Simulation summary

According to DFT (r2SCAN), the (011) surface plane of NdMg₂RuO₆ (neodymium magnesium ruthenium oxide) [Pc, no. 7] (remark: may be polar) has a surface energy σ of 1.5 J/m2. At the DFT (r2SCAN) level, the (100) surface plane of CoAlSi (cobalt aluminum silicide) [P2₁/m, no. 11] (without spin polarization) shows a surface energy σ of 1.4 J/m2. According to DFT (r2SCAN), the (112̄3) surface plane of Mn₂NiPtSb₂ (manganese nickel platinum antimonide) [R3m, no. 160] has a surface energy σ of 1.3 J/m2. According to DFT (r2SCAN), the (001) surface of LaPtSi2 [Cmcm] has a surface energy σ of 1.2 J/m2. According to DFT (r2SCAN), the (211) surface plane of LiPdH₃ (lithium palladium hydride) [Pm3̄m, no. 221] has a surface energy σ of 0.8 J/m2. According to DFT (r2SCAN), the (010) surface of Ca2P2Se6 [P21/c] has a surface energy σ of 0.3 J/m2. According to r²SCAN+rVV10, the (131̄) Cu₆I₅Br surface [Cm, no. 8] has a surface energy σ of 0.2 J/m2. At the DFT (PBEsol) level, the (010) surface plane of Zr-Cr-Ga compound Zr₃Cr₂Ga₆ [Pmmn, no. 59] shows a surface energy σ of 1.8 J/m2.